Computed values

r2SCAN+rVV10 gives SnGeO3 (R-3, no. 148) a distance to the next valence band of 2.28 eV.
r2SCAN predicts that FePS (P21/c, no. 14) has a distance to the next valence band of 0.00 eV.
r2SCAN predicts that Sr2PbF6 (Immm, no. 71) has a distance to the next valence band of 1.63 eV.
r2SCAN+rVV10 gives K2AgAuCl6 (C2/m, no. 12) a distance to the next valence band of 1.18 eV.
r2SCAN+rVV10 gives C13H20O2 (Cc, no. 9) a distance to the next valence band of 0.00 eV.
r2SCAN+rVV10 predicts that TlIn2Br3 (P21/m, no. 11) has a distance to the next valence band of 0.04 eV.
r2SCAN+rVV10 predicts that Fr2RbYCl6 (Fm-3m, no. 225) has a distance to the next valence band of 0.00 eV.
r2SCAN gives CaTiS3 (P1, no. 1) a distance to the next valence band of 0.11 eV.
r2SCAN predicts that ErHP4O12 (P21/c, no. 14) has a distance to the next valence band of 0.00 eV.
r2SCAN+rVV10 predicts that Cs2SCl4 (I4/mmm, no. 139) has a distance to the next valence band of 0.78 eV.
r2SCAN+rVV10 predicts that CuSe3I (R-3m, no. 166) has a distance to the next valence band of 0.00 eV.
r2SCAN gives BaSrH2Cl2 (P4mm) a distance to the next valence band of 0.00 eV.